DFT results

Crystal; Space group; System; Functional; Remark; Principal ³¹P hyperfine value (smallest in size) [MHz]; Principal ³¹P hyperfine value (middle in size) [MHz]; Principal ³¹P hyperfine value (largest in size) [MHz]
InP (indium phosphide); -; carbon–phosphorus defect pair (C_P–P_In), charge 0, spin 1/2, about Cs symmetry, nucleus: P with 3 In at 2.56 to 2.58 Å and 1 P at 2.60 Å, with the most spin; DFT-HSE06; the isotropic part lacks core polarization; 732; 736; 933
zinc-blende GaP; F-43m; Si on Ga's site next to a vacancy of P, charge -1, spin 1/2, about C1 symmetry, nucleus: P with 4 Ga at 2.35 to 2.41 Å, 2.41 Å from the atom with the most spin; DFT-HSE06; "a lower, rearranged state exists; the isotropic part lacks core polarization"; 135; 138; 195